Simulation summary

We ran r²SCAN on an O atom (bonded to 2 In and 2 Ga; 3.09 Å from the defect) at an O vacancy holding two H (charge +2; as one H on metal and a hydroxyl; the missing O was bonded to 2 In and 1 Ga; nearest metals Ga at 1.8 Å, In at 2.4 Å, Zn at 2.9 Å, In at 3.0 Å and In at 3.7 Å) in melt-quenched amorphous InGaZnO4 (quench rate 270 K/ps) (remark: such values missed their lab check; a learned potential made the glass) and found that its ¹⁷O C_Q is 3.63 MHz and its η (EFG) is 0.39.